Calculated properties

We ran HSE06 on a nanosheet of CdZnI₄ and found that its electron affinity is 3.7 eV.
When a sheet of MoSe2 (-1% biaxial strain in its plane) is calculated with revPBE, the electron affinity is 3.9 eV.
We ran PBE on a nanosheet of ZnBiSbTe₄ and found that its electron affinity is 4.3 eV.
We ran PBE on a nanosheet of ZrS₂ (in-plane εxx = εyy = +2%) and found that its electron affinity is 5.2 eV.